DFT results

With revPBE, we obtain for a sheet of SbOBr a theoretical bandgap of 1.7 eV.
With PET-OMat-S (machine-learned potential), we obtain for Fe3AlSi (Pm-3m) (remark: without LO-TO splitting) an ω_max(Γ) of 623 cm-1.
Calculations on a nanosheet of As6SSe4Te4 with PBEsol (remark: doubtful) yield an ionization potential of 5.2 eV.
Calculations on cubic WO3 (+2% uniaxial strain along [001]) with PBEsol yield an energy relative to the unstrained structure of 9.957 meV atom⁻¹ and a uniaxial stress (+ tensile, − compressive) of 11.60 GPa.